Crystal & Space group & System & Functional & Remark & Result \\
\hline
hexagonal close-packed zirconium & - & dilute Y dopant & r²SCAN & it replaces Zr & solution enthalpy referenced to the pure solute element 0.30 eV; solution energy E_sol at solute saturation 0.30 eV; volume change ΔV 6.5 Å³ per solute atom; vacancy–solute binding energy at the most strongly binding neighbor site 0.13 eV \\
PdNi3Si4 & P21/m & dilute Zn dopant & r²SCAN & it replaces Si; with a chemical potential of -0.1 eV for the replaced atom & solution enthalpy referenced to the pure solute element 0.02 eV \\
BaNi2Ge2 & Pnma & dilute P solute & r²SCAN & it replaces Ge; with a chemical potential of -0.98 eV for the replaced atom & solution enthalpy referenced to the pure solute element -1.90 eV \\
Mg2CoIr5B2 & P4/mbm & dilute Cu solute & r²SCAN & it replaces Co; with a chemical potential of -0.34 eV for the replaced atom & solution enthalpy referenced to the pure solute element -0.25 eV \\